Q: What does r²SCAN+U give for ordered Sr0.375Ca0.625MnO3 (P4/mmm)?
A: The distance between the nearest manganese and oxygen atoms is 1.87 angstrom, the distance between the nearest calcium and oxygen atoms is 2.34 angstrom and the distance between the nearest strontium and oxygen atoms is 2.43 angstrom.

Q: What does DFT-r2SCAN give for La6YAg2 (C2/m)?
A: The distance between the nearest yttrium and silver atoms is 3.04 angstrom, the distance between the nearest lanthanum and silver atoms is 3.22 angstrom and the La–La nearest-neighbor distance is 3.46 angstrom.

Task: estimate the DFT-r2SCAN result for Sc3Zr3IrTe2 (P-62m).
Answer: distance between the nearest zirconium and iridium atoms 2.68 angstrom, distance between the nearest zirconium and tellurium atoms 3.03 angstrom and distance between the nearest scandium and tellurium atoms 3.04 angstrom

Q: What does DFT-r2SCAN give for Y3Au2Ga9 (Immm)?
A: The Ga–Ga nearest-neighbor distance is 2.49 angstrom, the distance between the nearest gold and gallium atoms is 2.60 angstrom and the distance between the nearest yttrium and gallium atoms is 3.03 angstrom.

Task: estimate the DFT-r2SCAN result for CsBrF4 (C2/c).
Answer: distance between the nearest bromine and fluorine atoms 1.91 angstrom and distance between the nearest cesium and fluorine atoms 3.10 angstrom

Task: estimate the r²SCAN+U result for NiPtTeO6 (P42nm).
Answer: distance between the nearest tellurium and oxygen atoms 1.94 angstrom, distance between the nearest platinum and oxygen atoms 2.00 angstrom and distance between the nearest nickel and oxygen atoms 2.01 angstrom

Q: What does DFT-r2SCAN give for CoPt5Cu4 (P4/mmm)?
A: The distance between the nearest cobalt and platinum atoms is 2.63 angstrom and the distance between the nearest platinum and copper atoms is 2.63 angstrom.

Task: estimate the DFT-r2SCAN result for YTaO4 (P21/c).
Answer: distance between the nearest tantalum and oxygen atoms 1.94 angstrom and distance between the nearest yttrium and oxygen atoms 2.21 angstrom

Task: estimate the DFT-r2SCAN result for LaAl3Si2 (P6/mmm).
Answer: distance between the nearest aluminum and silicon atoms 2.60 angstrom and distance between the nearest lanthanum and silicon atoms 3.29 angstrom

Task: estimate the r²SCAN+rVV10 result for C14H12ClNO3 (P-1).
Answer: distance between the nearest hydrogen and nitrogen atoms 1.05 angstrom, distance between the nearest carbon and hydrogen atoms 1.08 angstrom, distance between the nearest carbon and oxygen atoms 1.21 angstrom, distance between the nearest carbon and nitrogen atoms 1.33 angstrom, C–C nearest-neighbor distance 1.35 angstrom and distance between the nearest carbon and chlorine atoms 1.74 angstrom

Q: What does r²SCAN+rVV10 give for LuICl2 (C2/m)?
A: The distance between the nearest lutetium and chlorine atoms is 2.58 angstrom and the distance between the nearest lutetium and iodine atoms is 2.96 angstrom.

Q: What does DFT-r2SCAN give for InHfIrO6 (P42nm)?
A: The distance between the nearest iridium and oxygen atoms is 1.92 angstrom, the distance between the nearest hafnium and oxygen atoms is 2.07 angstrom and the distance between the nearest indium and oxygen atoms is 2.12 angstrom.

Task: estimate the DFT-r2SCAN result for MnFe7 (I4/mmm).
Answer: Fe–Fe nearest-neighbor distance 2.47 angstrom and distance between the nearest manganese and iron atoms 2.54 angstrom

Task: estimate the r²SCAN+rVV10 result for Rb4Pm3TmS8 (R-3m).
Answer: distance between the nearest thulium and sulfur atoms 2.75 angstrom, distance between the nearest promethium and sulfur atoms 2.82 angstrom and distance between the nearest rubidium and sulfur atoms 3.30 angstrom

Q: What does r²SCAN+rVV10 give for Mg5BiSb2 (Immm)?
A: The distance between the nearest magnesium and antimony atoms is 2.76 angstrom and the distance between the nearest magnesium and bismuth atoms is 3.25 angstrom.

Q: What does DFT-r2SCAN give for Ca3Ag8In (R3m)?
A: The Ag–Ag nearest-neighbor distance is 2.79 angstrom, the distance between the nearest calcium and silver atoms is 3.19 angstrom and the distance between the nearest silver and indium atoms is 3.24 angstrom.

Task: estimate the DFT-r2SCAN result for Cu2AuGa (P4/mmm).
Answer: distance between the nearest copper and gold atoms 2.69 angstrom and distance between the nearest copper and gallium atoms 2.69 angstrom

Task: estimate the DFT-r2SCAN result for Cd2UTcO8 (Cmmm).
Answer: distance between the nearest technetium and oxygen atoms 1.80 angstrom, distance between the nearest uranium and oxygen atoms 1.95 angstrom and distance between the nearest cadmium and oxygen atoms 2.27 angstrom

Task: estimate the r²SCAN+rVV10 result for Cs2PbMgI6 (Fm-3m).
Answer: distance between the nearest magnesium and iodine atoms 2.89 angstrom, distance between the nearest lead and iodine atoms 3.14 angstrom and distance between the nearest cesium and iodine atoms 4.27 angstrom

Task: estimate the r²SCAN+U result for Fr5Ce2F12 (C2/m).
Answer: distance between the nearest cerium and fluorine atoms 2.28 angstrom and distance between the nearest francium and fluorine atoms 2.80 angstrom

Task: estimate the r²SCAN+rVV10 result for Pd(NO3)2·2H2O (P21/c).
Answer: distance between the nearest hydrogen and oxygen atoms 0.98 angstrom, distance between the nearest nitrogen and oxygen atoms 1.21 angstrom and distance between the nearest palladium and oxygen atoms 2.00 angstrom

Q: What does r²SCAN+rVV10 give for AgIn6Bi2 (P21/c)?
A: The distance between the nearest silver and indium atoms is 2.91 angstrom, the distance between the nearest silver and bismuth atoms is 3.09 angstrom and the In–In nearest-neighbor distance is 3.21 angstrom.

Task: estimate the r²SCAN+rVV10 result for C11H11Fe2NO7S2 (P-1).
Answer: distance between the nearest hydrogen and carbon atoms 1.09 angstrom, distance between the nearest carbon and oxygen atoms 1.15 angstrom, distance between the nearest nitrogen and carbon atoms 1.43 angstrom, distance between the nearest iron and carbon atoms 1.76 angstrom and distance between the nearest carbon and sulfur atoms 1.83 angstrom

Task: estimate the r²SCAN+U result for Co3Mn3Sb2O16 (P1).
Answer: distance between the nearest cobalt and oxygen atoms 1.85 angstrom, distance between the nearest manganese and oxygen atoms 1.87 angstrom and distance between the nearest antimony and oxygen atoms 1.95 angstrom